An In atom (neighbours O at 2.06, 2.19, 2.24 and 2.32 Å; H at 1.73 Å; nearest metal Zn at 2.94 Å; 1.73 Å from the defect) at an O vacancy holding one H (charge +1; as H on metal; the missing O was bonded to 3 Ga and 1 Zn; nearest metals Ga at 2.1 Å, Zn at 2.2 Å, Ga at 2.4 Å, Ga at 2.5 Å and Ga at 3.1 Å) in amorphous InGaZnO4 of low density (5.53 g/cm³) was studied in LAK ΔSCF on r2SCAN geometries (remark: not checked against measurements; a learned potential made the glass; the structure isn't a minimum in HSE06; without the cell's charged background, about 0.2 eV higher per unit of positive charge), where its core-level In 3d binding-energy shift (relative to its element's mean in the defect-free film) equals 0.21 eV.